Calculated properties

Q: What does r2SCAN give for Ca<sub>12</sub>Ag<sub>6</sub>Ga (Im-3)?
A: The Ca 3d PDOS at E<sub>F</sub> (states/eV/Ca atom) is 0.64, the Ag 4d PDOS at E<sub>F</sub> (states/eV/Ag atom) is 0.021, the Ga 4s PDOS at E<sub>F</sub> (states/eV/Ga atom) is 0.006 and the Ga 4p PDOS at E<sub>F</sub> (states/eV/Ga atom) is 1.03.

Q: What does HSE06 give for Li3BiMg2O6 (C2/m)?
A: The calculated minimum direct band gap is 3.92 eV, the calculated band gap with SOC is 3.75 eV and the calculated minimum direct band gap with spin-orbit coupling is 3.95 eV.

Q: What does r2SCAN give for BaGe<sub>5</sub> (Imma)?
A: The V<sub>zz</sub> at the Ba nucleus is -5.76 ×10²¹ V/m², the asymmetry parameter of the electric field gradient at Ba is 0.53, the modulus of the barium nuclear quadrupole coupling e²Qq/h is 32.9 MHz and the highest ν<sub>NQR</sub>(Ba) is 17.2 MHz.

Q: What does r2SCAN give for Ba<sub>3</sub>Au<sub>2</sub>Ga<sub>4</sub> (C2/m)?
A: The ε<sub>1</sub> at 633 nm is -6.0 and the dielectric loss factor ε″ at 633 nm wavelength is 11.